At the SCAN level, Hf₃C [P6₃22] shows a computed band gap of 0.00 eV.

According to HSE06, the (110) surface of TaCu2Al [P4/mmm] (6.1 Å film) has a computed band gap of 0.00 eV.